Computed values

crystal & symmetry & method & result & measured \\
\hline
monoclinic Pd$_{2}$MnF$_{8}$ & C2/c & r2SCAN+U shifted to the HSE06 gap & refractive index at 589 nm (along b) 2.11; refractive index at 589 nm (at 18° from c) 2.64; refractive index at 589 nm (at 38° from a) 2.77 & - \\
orthorhombic Li$_{2}$GeO$_{3}$ & Cmc2$_{1}$ & r2SCAN shifted to the HSE06 gap & refractive index at 589 nm (along a) 1.71; refractive index at 589 nm (along b) 1.68; refractive index at 589 nm (along c) 1.69 & refractive index = 1.73 (orthorhombic, at 589 nm, single value), refractive index = 1.73 (orthorhombic, at 589 nm) \\
GdPuBr6 & C2 & r2SCAN+rVV10 shifted to the HSE06 gap & refractive index at 589 nm (nearly perpendicular to the ab plane) 1.78; refractive index at 589 nm (at 5° from a) 1.83; refractive index at 589 nm (along b) 1.83 & - \\
triclinic C$_{24}$H$_{23}$NO$_{5}$S & P1 & r2SCAN+rVV10 shifted to the HSE06 gap & refractive index at 589 nm (at 39° from b) 1.63; refractive index at 589 nm (at 30° from a) 1.83; refractive index at 589 nm (at 27° from c) 1.98 & - \\
monoclinic Pu$_{3}$FeTl$_{2}$O$_{12}$ & C2/m & r2SCAN shifted to the HSE06 gap & refractive index at 589 nm (nearly perpendicular to the bc plane) 2.66; refractive index at 589 nm (at 5° from c) 2.76; refractive index at 589 nm (along b) 3.42 & - \\
orthorhombic VY$_{3}$O$_{7}$ & C222$_{1}$ & r2SCAN shifted to the HSE06 gap & refractive index at 589 nm (along a) 2.30; refractive index at 589 nm (along b) 2.36; refractive index at 589 nm (along c) 2.32 & - \\
Ag2HF3 & P-1 & r2SCAN shifted to the HSE06 gap & refractive index at 589 nm (at 31° from c) 1.71; refractive index at 589 nm (at 32° from a) 1.77; refractive index at 589 nm (at 13° from b) 1.82 & - \\
β-Co$_{2}$SiO$_{4}$ & - & r2SCAN+U shifted to the HSE06 gap & refractive index at 589 nm (along a) 1.93; refractive index at 589 nm (along b) 1.92; refractive index at 589 nm (along c) 1.90 & refractive index = 1.93 (beta (modified spinel), at 589 nm, middle principal value), refractive index = 1.95 (beta (modified spinel), at 589 nm, greatest principal value) \\
trigonal CdKAsCl$_{6}$ & P312 & r2SCAN+rVV10 shifted to the HSE06 gap & refractive index at 589 nm (across c) 1.99; refractive index at 589 nm (along c) 1.96 & - \\
monoclinic UCd$_{2}$O$_{5}$ & C2/c & r2SCAN shifted to the HSE06 gap & refractive index at 589 nm (along c) 2.00; refractive index at 589 nm (along b) 2.12; refractive index at 589 nm (perpendicular to the bc plane) 2.13 & - \\
monoclinic ScBiLi$_{4}$O$_{6}$ & C2 & r2SCAN shifted to the HSE06 gap & refractive index at 589 nm (nearly perpendicular to the ab plane) 1.98; refractive index at 589 nm (along b) 2.05; refractive index at 589 nm (at 3° from a) 2.06 & - \\
monoclinic NbMnCa$_{2}$O$_{6}$ & P2$_{1}$/m & r2SCAN+U shifted to the HSE06 gap & refractive index at 589 nm (at 26° from c) 2.18; refractive index at 589 nm (at 30° from a) 2.26; refractive index at 589 nm (along b) 2.36 & - \\
PtSO4 & P42/m & r2SCAN shifted to the HSE06 gap & refractive index at 589 nm (across c) 1.87; refractive index at 589 nm (along c) 1.99 & - \\
hexagonal CdRaOTe & P6$_{3}$mc & r2SCAN+rVV10 shifted to the HSE06 gap & refractive index at 589 nm (across c) 2.60; refractive index at 589 nm (along c) 2.35 & - \\
Cs2ThBr4Cl2 & C2/m & r2SCAN+rVV10 shifted to the HSE06 gap & refractive index at 589 nm (perpendicular to the bc plane) 1.80; refractive index at 589 nm (along b) 1.83; refractive index at 589 nm (along c) 1.83 & - \\
K7PbBi2B15O30 & R32 & r2SCAN shifted to the HSE06 gap with spin–orbit coupling & refractive index at 589 nm (across c) 1.66; refractive index at 589 nm (along c) 1.68 & - \\
orthorhombic InF & Pbcm & r2SCAN+rVV10 shifted to the HSE06 gap & refractive index at 589 nm (along a) 2.80; refractive index at 589 nm (along b) 3.73; refractive index at 589 nm (along c) 4.36 & - \\
trigonal Co$_{2}$RbCs$_{3}$Cl$_{8}$ & P$\bar{3}$m1 & r2SCAN+U+rVV10 shifted to the HSE06 gap & refractive index at 589 nm (across c) 1.62; refractive index at 589 nm (along c) 1.66 & - \\
monoclinic Ag$_{2}$GeTe$_{3}$ & Cc & r2SCAN+rVV10 shifted to the HSE06 gap & refractive index at 589 nm (at 33° from a) 2.85; refractive index at 589 nm (at 16° from c) 3.12; refractive index at 589 nm (along b) 3.16 & - \\
double half-Heusler NiFeTi$_{2}$Sb$_{2}$ & - & r2SCAN shifted to the HSE06 gap & refractive index at 589 nm (across c) 5.82; refractive index at 589 nm (along c) 6.20 & - \\
monoclinic Bi$_{2}$Sr$_{2}$O$_{2}$Se$_{3}$ & C2/m & r2SCAN shifted to the HSE06 gap & refractive index at 589 nm (at 5° from c) 2.46; refractive index at 589 nm (nearly perpendicular to the bc plane) 4.11; refractive index at 589 nm (along b) 4.16 & - \\
orthorhombic Nb$_{3}$Bi$_{5}$O$_{15}$ & Pnc2 & r2SCAN+rVV10 shifted to the HSE06 gap & refractive index at 589 nm (along a) 2.38; refractive index at 589 nm (along b) 2.43; refractive index at 589 nm (along c) 2.37 & - \\
RbAuZrTe3 & P21/m & r2SCAN shifted to the HSE06 gap with spin–orbit coupling & refractive index at 589 nm (at 8° from a) 3.19; refractive index at 589 nm (along b) 3.44; refractive index at 589 nm (nearly perpendicular to the ab plane) 3.94 & - \\
K6U5O15(AsO4)2 & P21/c & r2SCAN shifted to the HSE06 gap & refractive index at 589 nm (along c) 1.83; refractive index at 589 nm (along b) 1.88; refractive index at 589 nm (perpendicular to the bc plane) 1.89 & - \\
LiGaSiF6 & P312 & r2SCAN shifted to the HSE06 gap & refractive index at 589 nm (across c) 1.52; refractive index at 589 nm (along c) 1.51 & - \\
monoclinic Ca$_{3}$PBr$_{3}$ & P2$_{1}$/m & r2SCAN+rVV10 shifted to the HSE06 gap & refractive index at 589 nm (at 21° from a) 2.14; refractive index at 589 nm (at 24° from c) 2.16; refractive index at 589 nm (along b) 2.20 & - \\
tetragonal Ca$_{8}$H$_{2}$As$_{4}$O & I4/mmm & r2SCAN shifted to the HSE06 gap & refractive index at 589 nm (across c) 3.14; refractive index at 589 nm (along c) 2.95 & - \\
rhombohedral Ag$_{3}$K$_{3}$As$_{2}$ & R$\bar{3}$m & r2SCAN+rVV10 shifted to the HSE06 gap & refractive index at 589 nm (across c) 3.67; refractive index at 589 nm (along c) 3.26 & - \\
monoclinic NpAg$_{2}$Rb$_{2}$Se$_{4}$ & C2/m & r2SCAN+rVV10 shifted to the HSE06 gap & refractive index at 589 nm (nearly perpendicular to the ab plane) 2.51; refractive index at 589 nm (at 9° from b) 2.85; refractive index at 589 nm (at 9° from a) 3.05 & - \\
trigonal Mo$_{2}$WTe$_{4}$Se$_{2}$ & P3m1 & r2SCAN+rVV10 shifted to the HSE06 gap & refractive index at 589 nm (across c) 4.76; refractive index at 589 nm (along c) 3.74 & - \\
monoclinic BiI$_{3}$O$_{9}$ & P2$_{1}$/c & r2SCAN shifted to the HSE06 gap with spin–orbit coupling & refractive index at 589 nm (along b) 2.16; refractive index at 589 nm (at 11° from c) 2.19; refractive index at 589 nm (at 35° from a) 2.28 & - \\
triclinic BaLa$_{2}$TeO$_{8}$ & P$\bar{1}$ & r2SCAN shifted to the HSE06 gap & refractive index at 589 nm (at 31° from a) 1.77; refractive index at 589 nm (at 15° from c) 1.80; refractive index at 589 nm (at 42° from b) 1.83 & - \\